First-principles data

formula	space group	system	theory	result
Ti4C2AsSe	P-6m2	-	r²SCAN+SOC	mean density of states in a window of roughly ±0.2 eV centred on EF 0.417 states/eV per atom
SnSiGe2	Pm	under uniaxial strain of +1% in the [010] direction	HSE06	mean atomic volume 25 Å3/atom